Simulation summary

r2SCAN gives SmCo4B [P6/mmm, #191] a shortest Co–B bond length of 2.06 Å, a Co–Co nearest-neighbor distance of 2.43 Å and a shortest Sm–Co bond length of 2.92 Å.
r2SCAN gives Y3P2S [Immm, #71] a shortest Y–P bond length of 2.79 Å and a shortest Y–S bond length of 2.81 Å.
r²SCAN+rVV10 gives CsCeGaSe4 [P21/m] a shortest Ga–Se bond length of 2.36 Å, a shortest Ce–Se bond length of 2.84 Å and a shortest Cs–Se bond length of 3.46 Å.
r²SCAN+U gives FeCO3 [C2/c, #15] a shortest C–O bond length of 1.28 Å and a shortest Fe–O bond length of 2.12 Å.
r2SCAN gives skutterudite Ge3Ir2Se3 a shortest Ge–Ir bond length of 2.39 Å and a shortest Ir–Se bond length of 2.51 Å.
r2SCAN gives MnFe4Si3 [Amm2] a Fe–Fe nearest-neighbor distance of 2.32 Å, a shortest Fe–Si bond length of 2.32 Å and a shortest Mn–Si bond length of 2.40 Å.
r²SCAN+rVV10 gives La2Se5 [Cmcm, #63] a Se–Se nearest-neighbor distance of 2.90 Å and a shortest La–Se bond length of 3.01 Å.
r2SCAN gives Y2CoSi3 [Fmmm] a shortest Co–Si bond length of 2.20 Å and a shortest Y–Si bond length of 3.03 Å.
r2SCAN gives Na3Np3ZrS8 [R-3m, #166] a shortest Zr–S bond length of 2.60 Å, a shortest Np–S bond length of 2.79 Å and a shortest Na–S bond length of 2.92 Å.
r2SCAN gives PbTi4(PO4)6 [R-3] a shortest P–O bond length of 1.53 Å, a shortest Ti–O bond length of 1.88 Å and a shortest Pb–O bond length of 2.58 Å.
r2SCAN gives Na4Y3CrS8 [R-3m, #166] a shortest Cr–S bond length of 2.54 Å, a shortest Y–S bond length of 2.71 Å and a shortest Na–S bond length of 2.85 Å.
r²SCAN+U gives Li5MnOF5 [P-6m2, #187] a shortest Li–F bond length of 1.95 Å and a shortest Mn–O bond length of 1.96 Å.
r²SCAN+rVV10 predicts that Ba6P3ICl2 [C2/m, #12] has a shortest Ba–P bond length of 3.13 Å, a shortest Ba–Cl bond length of 3.42 Å and a shortest Ba–I bond length of 3.54 Å.
r²SCAN+U+rVV10 predicts that CrF4 [P21/c] has a shortest Cr–F bond length of 1.73 Å.
r2SCAN gives BaSrCuSi3 [Fmmm, #69] a shortest Cu–Si bond length of 2.36 Å, a Si–Si nearest-neighbor distance of 2.37 Å, a shortest Sr–Si bond length of 3.34 Å and a shortest Ba–Cu bond length of 3.41 Å.
r2SCAN predicts that RbSn2(AsO4)3 [R-3c, #167] has a shortest As–O bond length of 1.67 Å, a shortest Sn–O bond length of 2.03 Å and a shortest Rb–O bond length of 2.91 Å.
r²SCAN+rVV10 predicts that Ba2YIn2Bi4 [C2/m, #12] has a shortest In–Bi bond length of 2.96 Å, a shortest Y–Bi bond length of 3.19 Å and a shortest Ba–Bi bond length of 3.60 Å.
r2SCAN gives La6Rh2C [P21/c, #14] a shortest La–C bond length of 2.58 Å and a shortest La–Rh bond length of 2.73 Å.
r²SCAN+rVV10 gives Ba2HgS5 [Pnma] a S–S nearest-neighbor distance of 2.08 Å, a shortest Hg–S bond length of 2.34 Å and a shortest Ba–S bond length of 3.13 Å.
r2SCAN predicts that PrAuPb [P63/mmc, #194] has a shortest Au–Pb bond length of 2.78 Å and a shortest Pr–Au bond length of 3.43 Å.
r2SCAN gives HfRu6P4 [P-6m2, #187] a shortest Ru–P bond length of 2.27 Å and a shortest Hf–P bond length of 2.90 Å.
r²SCAN+rVV10 predicts that BeGeCl4 [Cmcm] has a shortest Be–Cl bond length of 1.98 Å and a shortest Ge–Cl bond length of 2.41 Å.
r²SCAN+rVV10 predicts that Pa2SCl8 [C2/m, #12] has a shortest Pa–Cl bond length of 2.48 Å and a shortest Pa–S bond length of 2.58 Å.
r²SCAN+rVV10 gives CsAcHgTe3 [Cmcm, #63] a shortest Hg–Te bond length of 2.81 Å, a shortest Ac–Te bond length of 3.30 Å and a shortest Cs–Te bond length of 3.82 Å.
r²SCAN+rVV10 predicts that CsHgScSe3 [Cmcm, #63] has a shortest Hg–Se bond length of 2.57 Å, a shortest Sc–Se bond length of 2.77 Å and a shortest Cs–Se bond length of 3.60 Å.
r2SCAN gives MgAg4Al3 [C2/m, #12] a shortest Ag–Al bond length of 2.67 Å and a shortest Mg–Ag bond length of 2.75 Å.
r²SCAN+rVV10 gives RbCaI3 [Cmcm, #63] a shortest Ca–I bond length of 3.09 Å and a shortest Rb–I bond length of 3.63 Å.
r²SCAN+rVV10 gives C13H9I4N [P-1] a shortest C–H bond length of 1.08 Å, a C–C nearest-neighbor distance of 1.35 Å, a shortest C–N bond length of 1.36 Å, a shortest C–I bond length of 2.09 Å and an I–I nearest-neighbor distance of 2.89 Å.
r2SCAN predicts that Ta2NbAu [Cmmm, #65] has an Au–Au nearest-neighbor distance of 2.82 Å, a Nb–Nb nearest-neighbor distance of 2.82 Å and a Ta–Ta nearest-neighbor distance of 2.82 Å.
r2SCAN gives MgNi2Sn2 [Pmmn, #59] a shortest Ni–Sn bond length of 2.56 Å and a shortest Mg–Ni bond length of 2.65 Å.
r²SCAN+rVV10 gives BaInBi2 [P4/mmm, #123] a shortest Ba–In bond length of 3.58 Å and a Bi–Bi nearest-neighbor distance of 3.58 Å.
r2SCAN predicts that Ba3Ti4Nb4O21 [C2/c, #15] has a shortest Ti–O bond length of 1.85 Å, a shortest Nb–O bond length of 1.88 Å and a shortest Ba–O bond length of 2.74 Å.